Computed values

r2SCAN run on Y3Cu2Au in P-3m1, No. 164 finished: mean Bader basin volume (Y) = 16.3 Å³, mean Bader basin volume (Cu) = 24.5 Å³, mean Bader basin volume (Au) = 31.8 Å³
r2SCAN+rVV10 run on Sr3RhP2 in Pnma, No. 62 finished: mean Bader basin volume (Sr) = 20.5 Å³, mean Bader basin volume (Rh) = 24.6 Å³, mean Bader basin volume (P) = 33.6 Å³
r2SCAN run on ScAg3Au in Cm, No. 8 finished: mean interband ε2 from 800 to 2500 nm = 24
r2SCAN+U run on LaSmCr2O8 in I-4m2, No. 119 finished: electron density of states mass = 6.2 m_e, effective density of conduction states at 300 K = 3.9e+20 per cm³, distance to the next conduction band of its spin = 0.78 eV, distance to the conduction bottom of the other spin = 0.04 eV, hole mass = 4.2 m_e, hole density of states mass = 2.5 m_e
r2SCAN+rVV10 run on TlPH2Se2 in C2/m, No. 12 finished: electron mass within layers = 0.42 m_e, electron density of states mass = 0.65 m_e, effective density of conduction states at 300 K = 1.3e+19 per cm³, distance to the next conduction band = 0.55 eV, hole mass = 1.2 m_e, hole mass within layers = 1.1 m_e
HSE06 run on KGdBeF6 in P2_1/m, No. 11 finished: calculated least direct gap = 9.73 eV
r2SCAN run on Ni3Si in Pmmn finished: mean Bader basin volume (Ni) = 10.3 Å³, mean Bader basin volume (Si) = 10.8 Å³
HSE06 run on AuSe4S2Cl2 in P-1, No. 2 finished: sizes of the largest moments within atomic spheres (Au) = 0.36 μB, sizes of the largest moments within atomic spheres (Cl) = 0.11 μB